Simulation summary

formula  space group  theory  absorption of a small sphere in water (400 to 700 nm) [μm²/μm³]  absorption of a small sphere in water (700 to 1350 nm) [μm²/μm³]
BiGaIn  P21/m, No. 11  r2SCAN+rVV10  6.3  2.2
AuAg4Sc5  P4/mmm, No. 123  r2SCAN  27  10
Ni5MgP3  Cmcm, No. 63  r2SCAN  20  5.2
Ag6LaSi2  P4/mmm, No. 123  r2SCAN  23  5.9